unsupported 6-cation-layer (010) slab cleaved from ferroelectric o-Hf0.5Zr0.5O2 (Pca21), spontaneous polarization along c, Hf/Zr/Hf/Zr plane sequence, top and bottom surfaces each with 2 NH3 added per 27 Å² / HSE06 on r2SCAN+rVV10 geometries (remark: not checked against measurements; sensitive to the arrangement of H) / magnitude of the vacuum potential step across the slab 0.00 eV / change in ionization potential relative to the bare film (from the bulk VBM, averaged over both surfaces) -3.28 eV
freestanding (-111)-oriented monoclinic HfO2 (P21/c) thin film with a thickness of 5 cation layers, 44 Å² surface cell, 1 H2O added to each of the top and bottom faces / PBEsol on r2SCAN+rVV10 geometries (remark: not checked against measurements; sensitive to the arrangement of H) / magnitude of the vacuum potential step across the slab 0.00 eV
free-standing (110) slab of nonpolar orthorhombic (Pbcn) ZrO2 with 4 cation layers, Miller indices referred to a 5.0 × 5.6 × 5.2 Å cell, 2 H2O adsorbed per 39 Å² surface cell on each side / r2SCAN on r2SCAN+rVV10 geometries (remark: not checked against measurements; the Pbcn crystal isn't quite a minimum; it may have no barrier to the lower form; sensitive to the arrangement of H; only metastable) / magnitude of the vacuum potential step across the slab 0.00 eV